DFT results

* In5Ga3P6As2 (Pm), Vac_P⁰ (site 5 of 6), 32-atom cell, μi = μi(pure element): HSE (remark: doubtful: it includes the strain energy of another functional's geometry) formation energy E_f 2.61 eV
* ReOCl4 (I4), Vac_Cl⁰, 30-atom cell, μi = μi(pure element): MACE-MPA-0 (machine-learned potential) (remark: doubtful: it includes the strain energy of another functional's geometry) formation energy E_f 1.13 eV
* PbNbO3 (Pm-3m), Vac_O⁰, 40-atom cell, μi = μi(pure element): MACE-MPA-0 (machine-learned potential) formation energy E_f 3.78 eV
* La2RuN3 (Immm), Vac_La⁰, 30-atom cell, μi = μi(pure element): GGA-PBEsol formation energy E_f 6.82 eV
* Y4N2S2Se (C2/m), Se_S⁰, 27-atom cell, μi = μi(pure element): rev-vdW-DF2 (remark: doubtful: it includes the strain energy of another functional's geometry) formation energy E_f 0.62 eV
* In7GaP5As3 (P3m1), Vac_P⁰ (site 2 of 5), 48-atom cell, μi = μi(pure element): GGA-PBEsol (remark: doubtful) formation energy E_f 2.44 eV
* CdHgTe2 (P21/c), Vac_Te⁰ (site 2 of 2), 32-atom cell, μi = μi(pure element): r²SCAN+D3(BJ) formation energy E_f 1.57 eV
* SnSiGe2 (P3m1), Vac_Ge⁰ (next to 1 Si and 3 Sn), 32-atom cell, μi = μi(pure element): PBEsol+D3(BJ) (remark: doubtful) formation energy E_f 1.14 eV
* CaMg2Au2 (P4/mmm), Ca_Au⁰, 30-atom cell, μi = μi(pure element): r²SCAN+SOC (remark: doubtful: it includes the strain energy of another functional's geometry) formation energy E_f 1.95 eV
* Hf3NbAl8 (R3m), neutral Al vacancy (site 2 of 4), 48-atom cell, from the pure elements: SG4 (remark: doubtful: it includes the strain energy of another functional's geometry) formation energy E_f 1.16 eV
* CaYSe2F (P4/nmm), Y_Ca⁰, 30-atom cell, μi = μi(pure element): r²SCAN formation energy E_f -1.13 eV
* SrCa8Pd6 (R-3), Sr_i⁰, 30-atom cell, μi = μi(pure element): PET-OMat-S (machine-learned potential) formation energy E_f 0.55 eV
* WRuGe2 (Fm-3m), Vac_Ru⁰, 32-atom cell, μi = μi(pure element): PET-OMat-S (machine-learned potential) formation energy E_f 1.22 eV
* In4Ga2AlP7 (R3m), Al_Ga⁰ (site 1 of 2), 42-atom cell, μi = μi(pure element): AM05 (remark: doubtful: it includes the strain energy of another functional's geometry) formation energy E_f -0.29 eV
* Ni3Sn4 (R-3m), Vac_Ni⁰ (next to 2 Ni and 6 Sn), 28-atom host supercell, Sn-rich regime: r²SCAN formation energy E_f 0.66 eV
* Sr2LaMn2O7 (I4mm), Vac_O⁰ (site 2 of 5), 48-atom cell, μi = μi(pure element): GGA-PBEsol formation energy E_f 3.67 eV
* Sn5Ge5Si6 (P3m1), neutral Ge vacancy (site 3 of 5), 48-atom cell, from the pure elements: r²SCAN (remark: doubtful) formation energy E_f -0.31 eV
* Ge5Si7 (P2), neutral Ge vacancy (site 3 of 3), 48-atom cell, Ge-rich: GGA-PBEsol formation energy E_f 3.30 eV
* SnGe3S2Se2 (Cm), neutral Li interstitial, 32-atom cell, from the pure elements: r²SCAN+rVV10 formation energy E_f -0.21 eV
* Sc4AuAg2In (R-3m), Vac_Ag⁰, 32-atom cell, μi = μi(pure element): GGA-PBEsol formation energy E_f 1.35 eV
* TaMoCuAl8 (Cm), Vac_Al⁰ (next to 8 Al, 2 Cu and 2 Ta), 33-atom cell, μi = μi(pure element): r²SCAN+SOC (remark: doubtful: it includes the strain energy of another functional's geometry) formation energy E_f 1.62 eV
* GeSi15 (Amm2), He_i⁰, 32-atom host supercell, Si-rich regime: r²SCAN formation energy E_f 1.13 eV
* NbCoNiAl (F-43m), Vac_Ni⁰, 32-atom cell, μi = μi(pure element): optB88-vdW (remark: doubtful: it includes the strain energy of another functional's geometry) formation energy E_f 0.43 eV
* Sr2Pt4AlSi3 (P-4m2), Al_Sr⁰, 30-atom cell, μi = μi(pure element): r²SCAN formation energy E_f 3.15 eV